Experimentally, unstrained Mg2Ge (antifluorite, Fm-3m) has a density of 3.08 g/cm³. Mg2Ge (space group Pnma) (-1.6% biaxial strain in the (001) plane) was studied in DFT (r2SCAN), where its unit-cell edge length a equals 6.932 Å, its unit-cell parameter b equals 4.138 Å, its lattice constant c equals 8.088 Å, its mass per unit volume equals 3.471 g/cm3, its average nearest-neighbor distance equals 2.701 Å and its shortest Ge–neighbor distance in the first coordination shell equals 2.643 Å. Within DFT (r2SCAN), Hf3CoNi2Si3 (space group P3m1, #156) is found to have a volume per atom of 16.1 Å^3/atom. Within DFT (PBEsol), NiAl3 (space group Pmmm, #47) (+0.8% (001) biaxial strain) is found to have a density of electronic states g(E) within roughly 0.2 eV on either side of the Fermi level of 0.402 states/eV per atom, an average electron speed at the Fermi level of 7.628 10⁵ m/s, a strain energy of 0.783 meV per atom and an average in-plane stress (tensile positive) of 0.466 GPa. CaInSbSe (space group R3m) was studied in DFT (LDA) (remark: doubtful: it includes the strain energy of another functional's geometry), where its E_f equals -0.81 eV atom⁻¹. Within DFT (r2SCAN), PuGa2 (space group P6/mmm, #191) (+1.5% (11-20) biaxial strain) is found to have a volume per atom of 20.5 Å^3/atom. Within r2SCAN-L, Au5Si3 (space group P4/mmm) (remark: doubtful: it includes the strain energy of another functional's geometry) is found to have an E_f of 0.32 eV atom⁻¹. Within DFT (LDA), PbHgTe2 (space group C2/m) (remark: doubtful: it includes the strain energy of another functional's geometry) is found to have an E_f of -0.18 eV atom⁻¹. B6NSb5 (space group Pmm2, #25) was studied in hybrid DFT (HSE06) (remark: doubtful: the k-points may have missed a band edge, or a crossing of bands), where its theoretical energy band gap equals 0.15 eV. CaPtFeGe2 (space group I-4m2) (on the lattice of CaCuFeGe2) was studied in vdW-DF-cx, where its density of electronic states g(E) within roughly 0.2 eV on either side of the Fermi level equals 0.449 states/eV per atom. Within hybrid DFT (HSE06), CoCu2Al3 (space group P-3m1, #164) (fixed PtCu2Al3 cell) is found to have a density of electronic states g(E) within roughly 0.2 eV on either side of the Fermi level of 0.211 states/eV per atom. TaWMoS6 (space group Cm, #8) was studied in DFT (LDA) (remark: doubtful: it includes the strain energy of another functional's geometry), where its E_f equals -1.20 eV atom⁻¹. Hf2NbSnS8 (space group P2/m, #10) was studied in HSE06+D3(BJ), where its theoretical energy band gap equals 0.00 eV. TaWNi12Ga2 (space group I4/mmm) was studied in DFT (r2SCAN), where its unit-cell edge length a equals 5.071 Å, its lattice constant c equals 14.24 Å, its mass per unit volume equals 10.96 g/cm3 and its average nearest-neighbor distance equals 2.516 Å. Within DFT (r2SCAN), Sc7BiO4S8 (space group I4mm) is found to have a volume per atom of 17.9 Å^3/atom. SrAuAl2Ge (space group I4mm, #107) (under 0.5 GPa) was studied in DFT (PBEsol), where its density of electronic states g(E) within roughly 0.2 eV on either side of the Fermi level equals 0.249 states/eV per atom. Within B3LYP, Hg3S2Se (space group P-4m2, #115) is found to have a theoretical minimum direct energy gap of 0.357 eV.